Calculated properties

## Al₂SiTe (No. 122)
r²SCAN results
density: 3.30 g/cm³
energy above competing phases: 37 meV/atom
cohesive energy: 3.73 eV/atom

## Fe₄GeAs₃ (No. 6), (101̄) slab
r²SCAN results
surface energy: 1.1 J/m²

## Cd₃Zn₁₂MnSe₁₆ (No. 217)
r²SCAN results
formation energy: -0.8 eV per atom

## NaGdCoWO₆ (No. 4)
r²SCAN, with faces that a learned potential relaxed and DFT didn't results
formation energy of a 5 nm particle, from slabs that a learned potential relaxed and DFT didn't: -2.389 eV per atom

## Pd₁₆B₃ (No. 15), (110) slab
r²SCAN results
surface energy: 1.7 J/m²

## Fe₄Co (No. 139)
r²SCAN results
formation energy: -0.1 eV per atom

## La₂HfSe₅ (No. 62)
the study of doping limits (r²SCAN, against HSE06's band edges) results
p-type doping limit above the valence-band top: -0.12 eV
n-type doping limit below the conduction-band bottom: -0.38 eV

## Hf₅MnRu₄ (No. 123)
r²SCAN results
energy of the cheapest swap of two unlike atoms: -0.14 eV